{"formula": "CuCo3O7", "sg": "P-1", "xc": "DFT (r2SCAN)", "density ρ [g cm⁻³]": 6.05, "energy relative to competing phases [meV per atom]": 55, "cohesive energy [eV/atom]": 4.46, "density of states at the Fermi level [per eV per atom]": 0.27}
{"formula": "(001)-oriented Cr2SiO5 surface", "sg": "P-1, triclinic", "xc": "DFT (r2SCAN)", "γ_surf [J/m²]": 1.4}
{"formula": "(102)-oriented Ca3PtP2 surface", "sg": "Pnma, orthorhombic", "xc": "DFT (r2SCAN)", "γ_surf [J/m²]": 0.9}
{"formula": "Mg3P16Te3", "sg": "Pmn2_1, orthorhombic", "xc": "r²SCAN+rVV10", "formation energy per atom [eV/atom]": -0.2}